DFT results

DFT (LDA) predicts that the (10$\bar{1}$0) CdPb$_3$S$_2$Se$_2$ surface in R$\bar{3}$m (3.6 Å thick film) (remark: doubtful: it includes the strain energy of another functional's geometry) has a surface energy of 0.5 J/m2.
SevenNet-0 (machine-learned potential) gives the (100) surface of USiS in P4/nmm (3.7 Å film) a surface energy of 0.9 J/m2.
r²SCAN+rVV10 predicts that the point defect Ir$_{Hf}$ in hafnium germanate in I4$_1$/a (1/10 substitution) has a net spin moment of the cell of 1 μB and a largest spin moment on one atom of 0.563 μB.
DFT-r2SCAN gives the point defect P$_{Te}$ in ordered Cd$_{0.5}$Hg$_{0.5}$Se$_{0.5}$Te$_{0.5}$ in Pmc2$_1$ (12.5% P doping) a lattice constant a of 4.434 Å, a lattice constant b of 7.734 Å, a lattice constant c of 7.344 Å, a mean distance from the doped site to its 4 nearest neighbours of 2.491 Å and a change in volume per atom of -2.241 %.
sX-LDA predicts that the (001) CdF$_4$Rb$_2$ surface in I4/mmm (20.7 Å thick film) has an electron affinity of 1.8 eV.
DFT-HSE06 gives O$_2$ScY in R$\bar{3}$m a calculated gap between filled and empty levels of 0.000 eV.
DFT-HSE06 gives the (101) ordered Hf$_2$Ge$_{0.5}$Si$_{0.5}$ surface in P4/mcc (4.1 Å thick film) (remark: doubtful: it includes the strain energy of another functional's geometry) a surface energy of 2.2 J/m2.
DFT-HSE06 predicts that the (100) LaMgSn surface in P4/nmm (4.6 Å thick film) (remark: doubtful: it includes the strain energy of another functional's geometry) has a surface energy of 0.9 J/m2.
DFT-HSE06 predicts that the (100) surface of ScRhCuSi2 in I-4m2 (3.8 Å film) (remark: doubtful: it includes the strain energy of another functional's geometry) has a surface energy of 1.7 J/m2.
DFT-r2SCAN predicts that the point defect Va$_{Ge}^{×}$ in GePPd$_2$Sr in I4mm (supercell of 25 atoms) has a mean outward shift of the defect site's first shell of neighbours of 0.374 Å and a largest shift of a host atom of 0.471 Å.
PET-MAD-S 1.6+D3(BJ) (machine-learned potential) predicts that the point defect As$_{i}^{×}$ in ordered AlAs$_{0.25}$Sb$_{0.75}$ in I$\bar{4}$2m (32-atom cell, chemical potentials of the pure elements) has a defect formation energy of 2.6 eV.
PET-OMat-S (machine-learned potential) gives AuIn$_3$Sr$_2$ in Cm (remark: without LO-TO splitting) a top optical phonon of 141 cm-1.
PET-OMAD-S (machine-learned potential) gives Pt9Ag2Au4 in P-1 an energy of formation of 0.0 eV/atom.
DFT-HSE06 gives Ru substituting for Si (4-fold site) in BaSi4O9 in P-6c2 (1 in 8) a substitution energy of 7.2 eV.
DFT-r2SCAN predicts that the (100) surface of CoCu5Al in I4mm (6.5 Å film) has a density of states within about 0.2 eV of the Fermi level of 0.440 states/eV per atom, a spin polarisation near the Fermi level of -32.89 % and a largest spin moment on one atom of 2.094 μB.
As measured, Lu2O3 (Ia-3) has an electron affinity of 2 eV. DFT-PBEsol predicts that the (0001) lutetia surface in R$\bar{3}$c (9.8 Å thick film) has an electron affinity of 1.3 eV.
DFT-HSE06 gives the point defect In$_{Zn}$ in BaSr$_4$Zn in P4/mmm (1/4 substitution) (remark: doubtful) a substitution energy of -0.7 eV.
DFT-r2SCAN predicts that AsGe$_5$La$_8$ in I$\bar{4}$ has a lattice constant a of 9.369 Å and a lattice constant c of 9.358 Å.
DFT-PBEsol predicts that Ag$_2$AuC$_3$Ni$_9$ in P$\bar{3}$m1 has an energy of formation of 0.1 eV/atom.
DFT-HSE06 gives the point defect Va$_{In}^{×}$ (site 4 of 4) in ordered In$_{0.5}$Al$_{0.5}$P$_{0.375}$As$_{0.625}$ in Cm (supercell of 32 atoms) (remark: doubtful: the moment doesn't fit the electron count, so bands are partly filled on this k-mesh) a calculated widest gap near the Fermi level of 0.828 eV, a calculated gap between filled and empty levels of 0.000 eV, a net spin moment of the cell of 2 μB and a largest spin moment on one atom of 0.348 μB.
PET-MAD-S 1.6 (machine-learned potential) gives Y3Cu2AgAl3 in P-6 a bulk modulus of 78 GPa.
DFT-HSE06 predicts that the point defect Pt$_{Ni}$ in Mo$_7$Ni in Im$\bar{3}$m (1/4 substitution) has a density of states within about 0.4 eV of the Fermi level of 0.602 states/eV per atom.
DFT-r2SCAN predicts that the (001) surface of La3GeS2 in Immm (6.3 Å film) has a calculated band gap of 0.0 eV.
DFT-r2SCAN gives the point defect Sr$_{Ba}$ in Ba$_2$Ir$_3$O$_9$ in I23 (1/4 substitution) a density of states within about 0.4 eV of the Fermi level of 0.529 states/eV per atom.